Computed values

According to r2SCAN, ScCo2SiB [I4mm] has a magnitude of e²qQ/h at the Co site of 4.52 MHz, a highest Co NQR frequency of 0.934 MHz, an EFG tensor eigenvalue Vzz for Si of 0.73 ×10²¹ V/m², an electric field gradient asymmetry η at the silicon nucleus of 0.00, an EFG tensor eigenvalue Vzz for B of 0.47 ×10²¹ V/m² and an electric field gradient asymmetry η at the boron nucleus of 0.00.
According to r2SCAN, CaPdTe [P63mc] has a magnitude of e²qQ/h at the Pd site of 194 MHz, a highest Pd NQR frequency of 58.3 MHz, an EFG tensor eigenvalue Vzz for Te of -16.9 ×10²¹ V/m² and an electric field gradient asymmetry η at the tellurium nucleus of 0.00.
At the r2SCAN level, C2InNb4Ni [P-6m2] shows a magnitude of e²qQ/h at the In site of 379 MHz, a highest In NQR frequency of 63.1 MHz and an EFG tensor eigenvalue Vzz for C of 0.01 ×10²¹ V/m².
According to r2SCAN, GeMnNiRh [I-4m2] has a magnitude of e²qQ/h at the Ge site of 1.35 MHz and a highest Ge NQR frequency of 0.224 MHz.
According to r2SCAN, Mn2NiSe4 [C2/m] has a magnitude of e²qQ/h at the Mn site of 2.05 MHz and a highest Mn NQR frequency of 0.580 MHz.
According to r2SCAN, Au3Ba2Ge4Zn [P-4m2] has a magnitude of e²qQ/h at the Zn site of 7.04 MHz and a highest Zn NQR frequency of 2.11 MHz.
According to r2SCAN, LaPt4ZnAl2 [R-3m] has a magnitude of e²qQ/h at the Zn site of 0.955 MHz, a highest Zn NQR frequency of 0.287 MHz, an EFG tensor eigenvalue Vzz for Al of 2.12 ×10²¹ V/m², an electric field gradient asymmetry η at the aluminum nucleus of 0.00, a magnitude of e²qQ/h at the Al site of 7.51 MHz and a highest Al NQR frequency of 2.25 MHz.
According to r2SCAN, Cu2Ga2LaSc [P-3m1] has a magnitude of e²qQ/h at the Sc site of 5.50 MHz, a highest Sc NQR frequency of 1.18 MHz, an EFG tensor eigenvalue Vzz for Cu of 3.70 ×10²¹ V/m², an electric field gradient asymmetry η at the copper nucleus of 0.00, a magnitude of e²qQ/h at the Cu site of 19.7 MHz and a highest Cu NQR frequency of 9.85 MHz.
At the r2SCAN level, MgO6V2 [C2/m] shows a magnitude of e²qQ/h at the V site of 2.86 MHz and a highest V NQR frequency of 0.576 MHz.
At the r2SCAN level, AsFMnSr [P4/nmm] shows a magnitude of e²qQ/h at the Mn site of 15.2 MHz, a highest Mn NQR frequency of 4.55 MHz, an EFG tensor eigenvalue Vzz for As of -3.12 ×10²¹ V/m², an electric field gradient asymmetry η at the arsenic nucleus of 0.00, a magnitude of e²qQ/h at the As site of 23.5 MHz and a highest As NQR frequency of 11.7 MHz.
At the r2SCAN+rVV10 level, AtBa2Sb [R-3m] shows a magnitude of e²qQ/h at the Sb site of 59.7 MHz, a highest Sb NQR frequency of 17.9 MHz, an EFG tensor eigenvalue Vzz for At of -6.67 ×10²¹ V/m² and an electric field gradient asymmetry η at the astatine nucleus of 0.00.
At the r2SCAN+rVV10 level, NH4VO2(SO4)·3H2O [P21] shows a magnitude of e²qQ/h at the V site of 9.28 MHz, a highest V NQR frequency of 1.83 MHz, an EFG tensor eigenvalue Vzz for S of -3.10 ×10²¹ V/m², an electric field gradient asymmetry η at the sulfur nucleus of 0.20, a magnitude of e²qQ/h at the S site of 5.20 MHz and a highest S NQR frequency of 2.62 MHz.